DFT (r2SCAN) run on Rb2Pd3S4 (space group Fmmm) finished: K/G = 2.47, longitudinal sound velocity = 2.99 km/s, speed of sound (transverse waves) = 1.53 km/s, Debye sound velocity vD = 1.71 km/s, Debye temperature = 174 K, κph,min = 0.39 W m-1 K-1
r2SCAN+U run on K2UTaO6 (space group Fm-3m) finished: K/G = 1.92, longitudinal sound velocity = 6.52 km/s, speed of sound (transverse waves) = 3.62 km/s, Debye sound velocity vD = 4.03 km/s, Debye temperature = 494 K, κph,min = 1.3 W m-1 K-1
DFT (r2SCAN) run on Y2Ni3IrGa4 (space group P-4m2) (remark: metallic, and in good metals electrons carry most of the heat) finished: K/G = 3.12, longitudinal sound velocity = 4.72 km/s, speed of sound (transverse waves) = 2.24 km/s, Debye sound velocity vD = 2.52 km/s, Debye temperature = 295 K, κph,min = 0.79 W m-1 K-1
r2SCAN+rVV10 run on CrO3 (space group C2/c) finished: K/G = 2.25, longitudinal sound velocity = 3.33 km/s, speed of sound (transverse waves) = 1.76 km/s, Debye sound velocity vD = 1.96 km/s, Debye temperature = 241 K, κph,min = 0.65 W m-1 K-1